DFT results

Formula; Symmetry; Functional; Mean interband ε2 from 800 to 2500 nm
orthorhombic BaMgGa2Si; #44; DFT-r2SCAN; 26